DFT results

Calculations on Ba3Ge2N2 [P2_1/m, No. 11] with r²SCAN+rVV10 yield a number of electrons in occupied 5p states per Ba atom of 5.9, an occupied Ba 5p band centre relative to EF of -13.20 eV, a number of electrons in occupied 4s states per Ge atom of 1.5, an occupied Ge 4s band centre relative to EF of -7.92 eV, a number of electrons in occupied 4p states per Ge atom of 2.7 and an occupied Ge 4p band centre relative to EF of -2.19 eV.

With DFT (r2SCAN), we obtain for the Ti-Ta-W compound TiTa4W3 [Pmmm, No. 47] a NN Ta–W separation of 2.76 angstrom and a NN Ti–Ta separation of 2.80 angstrom.

Calculations on AgBi2SbS6 [R3, No. 146] with r²SCAN + SOC yield a valence-band spin-splitting energy of 29 meV, a conduction-electron spin splitting of 36 meV and a spin-splitting coefficient αCB of 0.20 eV Å.

With DFT (r2SCAN), we obtain for lanthanum iridium gallium germanide (La2Ir3GaGe4) [P-4m2, No. 115] a N(EF) with SOC of 0.59 per eV per atom.

Calculations on La4IrTe2Se [P2/m, No. 10] with r²SCAN+rVV10 yield a volume of 30.9 Å3/atom.

With hybrid DFT (HSE06), we obtain for sodium silver thorium selenide (Na2Ag2ThSe4) [C2/m, No. 12] a calculated Eg of 1.85 eV.

With r²SCAN+U, we obtain for barium iron rhodium oxide (Ba3FeRhO6) [R-3c, No. 167] a volume of 15.0 Å3/atom.

Calculations on BaYAuSe2S [Cmcm, No. 63] with r²SCAN+rVV10 shifted to the HSE06 gap yield a calculated energy difference ΔE (absorption onset minus band gap) of 0.49 eV, a direct-transition absorption onset at α = 10 × 10⁴ cm⁻¹ of 3.17 eV, an α_dir(589 nm) of 0.00 per μm and an ideal solar cell efficiency for a 0.5 μm thick absorber with direct absorption only of 10.5 %.

Calculations on the La-Cu-Ga-Al compound La2Cu4GaAl [P-3m1, No. 164] with DFT (r2SCAN) yield a volume of 19.7 Å3/atom.

With r²SCAN+rVV10, we obtain for BaBiAs [P21/m] a reflectance (λ = 450 nm) of 38 %, a reflectance (λ = 550 nm) of 53 %, a reflectance (λ = 633 nm) of 57 % and a reflectance (λ = 650 nm) of 58 %.

Calculations on CaFe2Ga [Pmma] with DFT (r2SCAN) yield a ρλ product along the least favorable axis of 25.1 ×10⁻¹⁶ Ω m² and a transport spin polarization of 57 %.

With DFT (r2SCAN), we obtain for CuAsTe [Pnma, No. 62] a number of electrons in occupied 3d states per Cu atom of 9.8, an occupied Cu 3d band centre relative to EF of -2.88 eV, a number of electrons in occupied 4s states per As atom of 1.8, an occupied As 4s band centre relative to EF of -11.55 eV, a number of electrons in occupied 4p states per As atom of 3.3 and an occupied As 4p band centre relative to EF of -4.08 eV.